First-principles data

Crystal	Space group	System	Method	Remark	Result
FeO6OsRb	No. 149	-	r2SCAN+SOC	-	MAE/V 0.11 MJ/m³; magneto-crystalline anisotropy energy E_MCA 0.098 meV per magnetic atom
Ti2VNiIr2Al2	P-4m2	-	r2SCAN	-	EFG asymmetry parameter η at the Ni site 0.60
Ti2O(PO4)2	P-1	at 600 K	r2SCAN	-	median vg (heat carriers, lowest-κ direction) 1.3 km/s; median phonon scattering time for heat-carrying modes in the direction of poorest heat conduction 1.2 ps
Al2Co3Ga	No. 123	-	r2SCAN	-	lowest plasmon excitation energy 19.06 eV
As2Se2S	C2/m	electrons	HSE06+SOC	-	highest power factor normalised by the relaxation time at 900 K with a Seebeck coefficient of magnitude no less than 100 microvolts per K 38 ×10¹⁰ W/(m K² s)
Nb2O5	No. 1	C(O), 1a site, fractional coordinates 0.44, 0.32, 0.56, growth limit where the defect forms most readily	r2SCAN with HSE06 band edges	-	E_form at the VBM (q = +2) 2.96 eV; E_form at the VBM (q = +1) 4.29 eV; E_form at the VBM (q = -1) 7.01 eV; E_form at the VBM (q = -2) 8.77 eV
HfLa2O5	No. 62	mobile electrons	HSE06+SOC	-	(S²σ/τ)_max at T = 300 K 6.0 ×10¹⁰ W/(m K² s); (S²σ/τ)_max at T = 600 K 13 ×10¹⁰ W/(m K² s); (S²σ/τ)_max at T = 900 K 19 ×10¹⁰ W/(m K² s)
BiCa2O6V	No. 36	Mo(V), defect formation energy minimized over growth conditions	r2SCAN with HSE06 band edges	-	E_form at the VBM (q = +1) -1.67 eV; E_form at the VBM (q = 0) 1.19 eV; E_form at the VBM (q = -1) 4.84 eV
FeRhTi6	No. 139	-	r2SCAN+SOC	-	MAE/V -0.12 MJ/m³; magneto-crystalline anisotropy energy E_MCA -0.094 meV per magnetic atom
VCr4Ga	C2/m	-	r2SCAN+SOC	-	MAE/V 0.081 MJ/m³; magneto-crystalline anisotropy energy E_MCA 0.0081 meV per magnetic atom
Au2PdZn2	No. 166	-	r2SCAN	-	EFG Vzz (Au) -0.83 ×10²¹ V/m²; EFG asymmetry parameter η at the Au site 0.01
C8H4CuN4NiS4	No. 131	at 300 kelvin	r2SCAN+rVV10	-	median mean free path of heat carriers 6.5 nm; median τ of heat-carrying phonons 2.2 ps
LiMo4Nd2O16Tl	No. 15	Nd(Li), defect formation energy minimized over growth conditions	r2SCAN with HSE06 band edges	further charges may be stable	E_form at the VBM (q = 0) 1.98 eV
TiO2(B)	C2/m	Nb on Ti's site, site 4i at 0.1 0 0.21, in the growth that favours it most	r2SCAN with HSE06 band edges	further charges may be stable	formation energy with the Fermi level at midgap -1.38 eV
Co5Pt	No. 123	-	r2SCAN	-	modulus of rigidity 94.8 GPa; E 248 GPa; elastic anisotropy (universal index) 2.1
Ge4IrRh2	No. 12	-	r2SCAN	-	EFG Vzz (Ir) 21.6 ×10²¹ V/m²; EFG asymmetry parameter η at the Ir site 0.43; magnitude of e²qQ/h at the Ir site 427 MHz; highest pure quadrupole resonance frequency of iridium 220 MHz
Rb2Hg2IrO6	P-1	193Ir Mössbauer spectrum	r2SCAN	-	Ir Mössbauer ΔEQ -6.57 mm/s; EFG Vzz (Ir) -42.5 ×10²¹ V/m²; EFG asymmetry parameter η at the Ir site 0.10
Mo2O8PbTl2	No. 166	valence-band holes	HSE06+SOC	-	(S²σ/τ)_max at T = 300 K 26 ×10¹⁰ W/(m K² s); (S²σ/τ)_max at T = 600 K 34 ×10¹⁰ W/(m K² s); (S²σ/τ)_max at T = 900 K 37 ×10¹⁰ W/(m K² s)
Be2SnSiAs4	I-4	Be vacancy, site 2c at 0 0.5 0.25	HSE06	further charges may be stable	(0/2+) CTL above the VBM 0.07 eV; (0/2+) CTL below the CBM 1.24 eV; acceptor ionization energy (−/0) 0.29 eV; (−/0) CTL below the CBM 1.03 eV; (2−/−) CTL above the VBM 0.47 eV; (2−/−) CTL below the CBM 0.84 eV
AlHf2	No. 140	neutral V(Hf), hafnium-rich environment	r2SCAN	ends as Al on Hf's site beside a vacancy of Al	formation enthalpy 2.53 eV
ZrSi2(010) (Cmcm)/BaTiO3(100) (Amm2)	-	-	r2SCAN+rVV10	-	interface dipole Δ -0.21 eV
Cu3NiRh	No. 9	-	r2SCAN+SOC	-	magneto-crystalline anisotropy energy E_MCA 0.021 meV per magnetic atom
MoFeP2	P63/mmc	-	r2SCAN+SOC	-	orbital moment of Fe for c-axis magnetisation 0.035 Bohr magnetons; m_orb(Fe) for M ∥ a 0.034 Bohr magnetons
Co2Hf5Pt	No. 140	-	r2SCAN	-	EFG Vzz (Pt) 2.92 ×10²¹ V/m²; EFG asymmetry parameter η at the Pt site 0.00
Co2NiIr2	P-1	-	r2SCAN+SOC	-	Ni orbital moment for magnetization along [0 1 0.46] 0.028 Bohr magnetons; Ni orbital moment for magnetization along [1 0.31 −0.21] 0.036 Bohr magnetons
As3InZn4	No. 166	valence-band holes	r2SCAN+SOC	The undoped crystal's own electrons and holes change the coefficient by 10 μV/K or more up to 10²¹ per cm³ at 300 K, up to 10²¹ at 600 K and up to 10²¹ at 900 K, and the second set's often at heavier doping and lower temperature too. Those values, of which some even have their sign reversed, hang on the overlap, and on giving electrons and holes the same relaxation time. r2SCAN can close a real gap. HSE06 gives these bands no gap	Seebeck coefficient α for a doping density of 1e+21/cm³ at 300 K 0 μV/K
AuCr2V3	No. 123	-	r2SCAN	-	spin wave stiffness D 3250 meV Å²; micromagnetic exchange stiffness 25 pJ/m
Sr5Zn3	No. 123	-	r2SCAN	-	net magnetic moment μ 0.00 μB per atom
GaIr2TiY	No. 119	-	r2SCAN	-	EFG Vzz (Ir) -35.0 ×10²¹ V/m²; EFG asymmetry parameter η at the Ir site 0.50; magnitude of e²qQ/h at the Ir site 691 MHz; highest pure quadrupole resonance frequency of iridium 360 MHz
GaMn2Zn	No. 59	-	r2SCAN	-	resistivity × MFP, worst axis 26.6 ×10⁻¹⁶ Ω m²
As4MnNi3Y2	No. 115	-	r2SCAN+SOC	-	orbital moment of Mn for c-axis magnetisation 0.017 Bohr magnetons; m_orb(Mn) for M ∥ a 0.023 Bohr magnetons
BiAsS3	Pnma	-	HSE06+SOC	-	undoped conductivity σ along lattice vector a divided by scattering time τ at 600 K 3.1e-05 ×10¹⁸ per Ω m s; undoped electrical conductivity over relaxation time along the b axis at 600 K 9.3e-05 ×10¹⁸ per Ω m s; intrinsic c-axis conductivity per unit relaxation time (σc/τ) at T = 600 K 1.7e-05 ×10¹⁸ per Ω m s